Task: estimate the r2SCAN meta-GGA result for the (20-25) surface of Zr2IrAl3 [R-3m].
Answer: work function Φ 3.97 eV

Task: estimate the r2SCAN meta-GGA result for a BeTa2(112) slab [I4/mcm].
Answer: work function Φ 3.95 eV